First-principles data

Ga<sub>2</sub>ZnTeSe<sub>3</sub> (P2/m) by r²SCAN+rVV10 -> formation energy -0.59 eV per atom
alpha-VCuO<sub>3</sub> (R-3) by r²SCAN -> formation energy -1.86 eV per atom